crystal  symmetry  system  functional  shortest carbon-rhenium distance [angstrom]  distance from C to the nearest ideal Re lattice site [angstrom]  C hop length [angstrom]
rhenium  P63/mmc  carbon interstitial migration, highest-energy TS for 3D migration, C neighbors: 4 Re  r2SCAN  1.87  1.45  1.37